Simulation summary

TiV2MoO10 in Pmn21, element: Li by r2SCAN+U -> mean binding energy of Li in the voids 3.05 eV, mean voltage on filling with Li 3.05 V, swelling on filling with Li -5.6 %, Li atoms taken up per formula unit 1, energy above rivals once filled with Li 35 meV per atom
FeAsO4 in P3121, element: Li by r2SCAN+U -> mean binding energy of Li in the voids 3.20 eV, mean voltage on filling with Li 3.20 V, swelling on filling with Li -2.9 %, Li atoms taken up per formula unit 1, energy above rivals once filled with Li 38 meV per atom
Na2VSi2O7 in C2/c, element: Li by r2SCAN+U -> mean binding energy of Li in the voids 2.13 eV, mean voltage on filling with Li 2.13 V, swelling on filling with Li 4.7 %, Li atoms taken up per formula unit 1, energy above rivals once filled with Li 58 meV per atom
NiTi(PO4)2 in P21/m, element: Li by r2SCAN+U -> mean binding energy of Li in the voids 2.54 eV, mean voltage on filling with Li 2.54 V, swelling on filling with Li 1.1 %, energy above rivals once filled with Li 52 meV per atom
Ni2TiSi2O8 in P21, element: Li by r2SCAN+U -> mean binding energy of Li in the voids 2.76 eV, mean voltage on filling with Li 2.76 V, swelling on filling with Li 2.5 %, energy above rivals once filled with Li 48 meV per atom
gamma-FeO(OH) in Cmc21, element: Li by r2SCAN+U -> mean binding energy of Li in the voids 1.86 eV, mean voltage on filling with Li 1.86 V, swelling on filling with Li 3.9 %, Li atoms taken up per formula unit 0.5, energy above rivals once filled with Li 54 meV per atom
FeVO4 in P-1, element: Li by r2SCAN+U -> mean binding energy of Li in the voids 3.05 eV, mean voltage on filling with Li 3.05 V, swelling on filling with Li -15.1 %, Li atoms taken up per formula unit 1, energy above rivals once filled with Li 23 meV per atom